DFT results

Calculations on Li3SbSe4 (space group P-43m) with derived from HSE06, and from the study of doping limits (r²SCAN+rVV10, against HSE06's band edges) yield an energy span from the hole-doping limit to the electron-doping limit of 1.70 eV.

With derived from HSE06, and from the study of doping limits (r²SCAN, against HSE06's band edges), we obtain for Sr2H3Br (space group P-3m1) an energy span from the hole-doping limit to the electron-doping limit of 1.39 eV.

With derived from HSE06, and from the study of doping limits (r²SCAN+rVV10, against HSE06's band edges), we obtain for Zn3PI3 (space group Pm) an energy span from the hole-doping limit to the electron-doping limit of 1.94 eV.